crystal  space group  system  functional  remark  solute-vacancy binding energy (positive if they attract) [eV]
cubic NiAl  No. 221  tungsten diffusion via vacancies, on the Al sublattice, in a pair with one Al vacancy  RPBE on r2SCAN geometries  not checked against measurements  0.31
cubic CoSi$_{2}$  No. 225  copper diffusion via vacancies, on the Si sublattice, in a pair with one Si vacancy  optB86b-vdW on r2SCAN geometries  not checked against measurements; a structure wasn't relaxed in its final electronic state  0.07
hexagonal TaSi$_{2}$  No. 180  germanium diffusion via vacancies, on the Si sublattice, in a pair with one Si vacancy  r2SCAN  not checked against measurements  0.18
trigonal Nb$_{2}$N  No. 162  cobalt diffusion via vacancies, on the Nb sublattice, in a pair with one Nb vacancy  RPBE on r2SCAN geometries  not checked against measurements  0.43
cubic HfN  No. 225  aluminum diffusion via vacancies, on the N sublattice, in a pair with one N vacancy  RPBE on r2SCAN geometries  not checked against measurements  0.26
cubic TaC  No. 225  platinum diffusion via vacancies, on the C sublattice, in a pair with one C vacancy  RPBE on r2SCAN geometries  not checked against measurements  0.15
RuAl  Pm-3m  W migration by the vacancy mechanism, on Al's site, paired with a vacancy of Al  r2SCAN  not checked against measurements; the vacancy wasn't relaxed in its final electronic state  0.01
tetragonal CuAl$_{2}$  No. 140  gold diffusion via vacancies, on the Al sublattice, in a pair with one Al vacancy  RPBE on r2SCAN geometries  not checked against measurements  0.18